NiCaGe3 [I4mm]
functional: r²SCAN
bulk modulus K: 88 GPa

La2S3 [Pnma]
functional: r2SCAN+rVV10
bulk modulus K: 77 GPa

C11H17NO [C2]
functional: r2SCAN+rVV10
bulk modulus K: 10 GPa

Sr2GaTiS5 [Cmc21]
functional: r²SCAN
bulk modulus K: 53 GPa

PrC6N9 [Cmcm]
functional: r²SCAN
bulk modulus K: 32 GPa

Hf4C2BiS [P-6m2]
functional: r²SCAN
bulk modulus K: 153 GPa

Ga4CuCoSc2 [Amm2]
functional: r²SCAN
bulk modulus K: 115 GPa

Sn3GaSc2 [I4_1/amd]
functional: r²SCAN
bulk modulus K: 72 GPa

SnIn3Ir2Sr2 [Cm]
functional: r²SCAN
bulk modulus K: 63 GPa

TiZrN [Pmmn]
functional: r²SCAN
bulk modulus K: 162 GPa

AlVTi [P6_3/mmc]
functional: r²SCAN
bulk modulus K: 114 GPa

Nd2B8O15 [P2/c]
functional: r²SCAN
bulk modulus K: 195 GPa

Sr2La2MgRuO8 [P-1]
functional: r²SCAN
bulk modulus K: 132 GPa

VAg3Te4 [P-43m]
functional: r2SCAN+rVV10
bulk modulus K: 22 GPa

Ni4Hf2ScGe4 [Immm]
functional: r²SCAN
bulk modulus K: 161 GPa

SrMgSbF [P4/nmm]
functional: r²SCAN
bulk modulus K: 46 GPa

SnPd5Sb [P4/mmm]
functional: r²SCAN
bulk modulus K: 150 GPa

DyBi2O4Br [P4/mmm]
functional: r²SCAN
bulk modulus K: 75 GPa

beryllium phosphate [C2/c]
functional: r²SCAN
bulk modulus K: 113 GPa

Ba3MgZn [Cmcm]
functional: r²SCAN
bulk modulus K: 14 GPa

MnSrBaSe3 [Pnma]
functional: r2SCAN+rVV10
bulk modulus K: 44 GPa

CuNi3Sr2P4 [P-4m2]
functional: r²SCAN
bulk modulus K: 107 GPa

Cu3Ba3Si2 [R-3m]
functional: r²SCAN
bulk modulus K: 46 GPa

Zn3Au5 [Cmmm]
functional: r²SCAN
bulk modulus K: 137 GPa

CoZrAs [Pnma]
functional: r²SCAN
bulk modulus K: 169 GPa

Pt2IrGe4 [C2/m]
functional: r²SCAN
bulk modulus K: 149 GPa

Ca2ZnSi2O7 [P-421m]
functional: r²SCAN
bulk modulus K: 100 GPa

TiCrRuAl [F-43m]
functional: r²SCAN
bulk modulus K: 178 GPa

Fe9Zr2Sc [R-3m]
functional: r²SCAN
bulk modulus K: 143 GPa

Al3AgZr12 [P4/mmm]
functional: r²SCAN
bulk modulus K: 102 GPa

U2W3Si4 [P21/c]
functional: r²SCAN
bulk modulus K: 177 GPa

In5Pd4Ni [P4/mmm]
functional: r²SCAN
bulk modulus K: 135 GPa